According to HSE06-D3(BJ)//r2SCAN+rVV10, the etch step (*N)2(*NH)SiF + CH3F(g) → (*N)2SiF2 + *NH(CH3) (CH3F breaking the Si-N back bond (to *NH)) on β-Si3N4(0001) with 6.0 F and 6.0 NH per nm² (1.50 nm² cell) (remark: not checked against measurements) has a pre-reaction adsorption energy (negative = favorable) of -0.32 eV and a ΔE (separated reactants → product) of 2.12 eV.

At the transition-state theory on HSE06-D3(BJ)//r2SCAN+rVV10 level, the reaction O-H* + RuCp2 → O-Ru(C5H5)* + CpH (RuCp2 = bis(cyclopentadienyl)ruthenium) at a full inhibitor layer of butylphosphonic acid (bound by BuPO3H2 + OH* → PC4H10O3* + H2O; 3.4 per nm²), less one molecule per cell, on a-SiO2 with a surface OH coverage of 4.1 per nm² (at a gas pressure of 10 Pa, in a 1.45 nm² simulation cell) (remark: not checked against measurements; an unconfirmed saddle; one patch of a glass that a learned potential made; the separated products may be too high; the slab has a lower form; with estimated vibrations) shows a lg(r_net / s⁻¹) per site, competing pathways excluded, T = 150 °C of -20.3, a lg(r_net / s⁻¹) per site, competing pathways excluded, T = 250 °C of -16.5 and a lg(r_net / s⁻¹) per site, competing pathways excluded, T = 350 °C of -14.0.

According to scalar-relativistic MP2, an isolated Cs⁰–Tl⁰ atom pair (lowest electronic state found, head-on collision, vs. center-of-mass energy) (remark: not checked against measurements; lacks spin-orbit coupling, which matters here) has a minimum approach distance at an energy of 1 eV of 2.589 angstrom, a minimum approach distance at an energy of 3 eV of 2.336 angstrom, a minimum approach distance at an energy of 10 eV of 1.992 angstrom, a minimum approach distance at an energy of 30 eV of 1.665 angstrom and a minimum approach distance at an energy of 100 eV of 1.329 angstrom.

At the r2SCAN meta-GGA level, polar orthorhombic (Pca21) HfO2 with Ce on 6.25% of the cation sites ((111) film at -3% biaxial strain, one quasi-random Hf30Ce2O64 cell, single domain, axis 1 the long one and 3 along the polarization as counted from fluorite) (remark: not checked against measurements) shows a C44 of 94 GPa, a C55 of 96 GPa and a C66 of 138 GPa.

At the optB88-vdW//rev-vdW-DF2 level, the surface reaction CH3C(C)CCH2* + O* ⟶ CH3C(C)CCH* + OH* on the Ru(0001) slab (remark: not checked against measurements) shows a reaction energy at infinite separation of the adsorbed species of 0.48 eV.

At the r2SCAN with semicore states level, an O atom (bonded to 3 In at 2.07 to 2.15 Å) in amorphous oxide of In and Zn in the atomic ratio 5:1 (defect-free, melt-quenched sample 2) (remark: such values missed their lab check; a learned potential made the glass) shows a ¹⁷O quadrupolar coupling constant C_Q of 1.96 MHz.

At the LAK on r2SCAN geometries level, an O atom (bonded to 2 In, 1 Ga and 1 Zn; 2.60 Å from the defect) at an O vacancy holding two H (charge 0; as two H on metals; the missing O was bonded to 2 In and 2 Zn; nearest metals Zn at 2.1 Å, In at 2.2 Å, Zn at 2.6 Å, In at 3.2 Å and Ga at 3.4 Å) in amorphous InGaZnO4 with a low mass density of 5.24 g cm⁻³ (remark: such values missed their lab check; a learned potential made the glass; includes a lasting rearrangement of the glass) shows a ¹⁷O quadrupolar coupling constant C_Q of -1.26 MHz.

At the r2SCAN meta-GGA level, a Ru_{i} center in wurtzite GaN (P63mc, #186) (q = +2) (remark: such values missed their lab check, which had only other elements) shows a mean initial-state Ga 2p binding energy shift of 3 atoms at 2.3 Å from the defect centre, relative to the pristine crystal of 1.49 eV, a mean initial-state Ga 2p binding energy shift of 3 atoms at 2.7 Å from the defect centre, relative to the pristine crystal of 0.90 eV and a mean initial-state Ga 2p binding energy shift of 3 atoms at 3.8 Å from the defect centre, relative to the pristine crystal of 0.71 eV.

At the rev-vdW-DF2 level, nitrogen occupying an interior sulfur site in suspended monolayer TiS3 shows a preferred charge state when the Fermi level lies at the middle of the band gap of 0.00 e.

According to r2SCAN+rVV10//rev-vdW-DF2, H2O adsorbed on Rh(111) precovered with 7.0 Cl per nm² (1.01 nm² cell) (remark: the same calculation in rev-vdW-DF2 missed its lab check on clean surfaces; the slab's lower magnetic state isn't used) has a binding energy to the surface (negative if bound) of -0.75 eV and a change in adsorption energy relative to the clean surface (positive = weaker binding) of -0.11 eV.

At the binary-encounter-Bethe (BEB) theory on Hartree-Fock orbitals with an ωB97M-V threshold level, gaseous Se(SiMe3)2 (name: bis(trimethylsilyl)selenium) (remark: not checked against measurements) shows a total electron-impact ionization cross section at 70 eV of 28.0 Å², a total electron-impact ionization cross section at 100 eV of 26.7 Å², a total electron-impact ionization cross section at 200 eV of 20.5 Å², a total electron-impact ionization cross section at 500 eV of 11.7 Å² and a total electron-impact ionization cross section at 1000 eV of 6.99 Å².

According to r2SCAN ΔSCF on r2SCAN+rVV10 geometries, a Mo atom (in ClMo; bonded to Cl, and to 4 W of the surface) of the adsorbed product of the step MoCl3* → MoCl2* + Cl* (earlier: MoCl5 dissociates at its bond to Cl, then the fragment gives Cl to the face) on W(110) (clean surface) (adsorbate coverage of 0.88 per nm²) (remark: not checked against measurements; one Cl had left the Mo atom beforehand, which the equation doesn't show; the product may have lower forms; less sure for a transition metal in a compound) has a Mo 3d5/2 core-level shift vs. Mo bonded to 6 C in gaseous molybdenum hexacarbonyl (adsorbate-free surface work function added) of -2.72 eV, an initial-state part of the Mo 3d5/2 shift (relative to Mo bonded to 6 C in gaseous hexacarbonylmolybdenum, after adding the adsorbate-free surface's work function) of 0.34 eV and a final-state (screening) part of the Mo 3d5/2 shift (relative to Mo bonded to 6 C in gaseous hexacarbonylmolybdenum, after adding the adsorbate-free surface's work function) of -3.06 eV.

According to ωB97M-V/SMD//B3LYP-D4, Si(NH2)3–NH2 in an aqueous environment (before the bond indicated by the dash is attacked) has a Wiberg index of the scissile Si–N bond to the leaving group of 0.80, an IAO-derived charge of the silicon center of 1.73 e, an IAO partial charge of the leaving nitrogen atom of -1.06 e, an E(HOMO) of -9.204 eV and an orbital energy of the possibly diffuse LUMO of 0.841 eV.

At the ωB97M-V//r2SCAN+rVV10 level, the reaction AlCl* + 2 F* → Al vacancy + AlF2Cl(g) at a top Al atom (originally bonded to 2 O and 2 F) on amorphous Al2O3 surface with an F coverage of 7.2 nm⁻² (cell area 1.11 nm²) (remark: not checked against measurements; one patch of a glass that a learned potential made; the surface is metastable, as it has a lower form) shows a desorption energy of the volatile etch product of 3.16 eV.

At the RPBE on r2SCAN geometries level, the Si PKA in Si (Fd-3m, #227) (E_PKA = 20.6 eV, one run, T = 0 K, 144 atoms, CN = 4 (Si), initial velocity along [-0.17 -0.23 1], 39° off the PKA→bonded neighbor vector, impact parameter b = 1.5 Å to Si 1.8 Å ahead) (remark: not checked against measurements) shows a max. PE over trajectory frames (perfect lattice taken as zero) of 15.77 eV.

According to PBEsol ΔSCF on HSE06 geometries, the mean line of the regular O atoms inside the amorphous SiO2 in a stack of amorphous SiO2 on β-Ga2O3(010) (remark: one small model of the interface; includes this model's interface dipole) has a core-level O 1s binding energy (from the valence band maximum of β-Ga2O3, calibrated to one measured line) of 530.07 eV.